Calculated properties

When defect chalcopyrite CdAl2Te4 (No. 82) is calculated with r2SCAN+rVV10, the formation energy from the elements is -0.55 eV/atom.
When tetragonal Cu2HgO4 (copper mercury oxide) (No. 88) is calculated with r2SCAN+rVV10, the formation energy from the elements is -0.62 eV/atom.
When monoclinic Ti-Ta-In compound Ti47TaIn16 (No. 8) is calculated with DFT-r2SCAN, the formation energy from the elements is -0.19 eV/atom.
When orthorhombic YRh4Ge2 (yttrium rhodium germanide) (No. 62) is calculated with DFT-r2SCAN, the formation energy from the elements is -0.79 eV/atom.
We ran r2SCAN+rVV10 on tetragonal Sr2MgTi3O9 (strontium magnesium titanium oxide) (No. 123) and found that its formation energy from the elements is -3.30 eV/atom.
We ran r2SCAN+rVV10 on cotunnite (PbCl2) (No. 62) and found that its formation energy from the elements is -1.46 eV/atom. As measured, PbCl2 (Pnma) has a formation enthalpy of -359.6 kJ/mol (PbCl2 structure).
When rhombohedral Sc3CuO (scandium copper oxide) (No. 167) is calculated with r2SCAN+rVV10, the formation energy from the elements is -1.50 eV/atom.
We ran DFT-r2SCAN on tetragonal Pt-Cu-Sn compound Pt4Cu3Sn (No. 139) and found that its formation energy from the elements is -0.28 eV/atom.
We ran DFT-r2SCAN on orthorhombic Nb2BeSi (niobium beryllium silicide) (No. 38) and found that its formation energy from the elements is -0.62 eV/atom.
We ran r2SCAN+U on monoclinic Na6Ni3MnSb2O12 (No. 3) and found that its formation energy from the elements is -1.78 eV/atom.
When Er2Pd3In (P-3m1) is calculated with DFT-r2SCAN, the formation energy from the elements is -0.92 eV/atom.
When monoclinic BaMnB2O5 (No. 14) is calculated with r2SCAN+U, the formation energy from the elements is -2.78 eV/atom.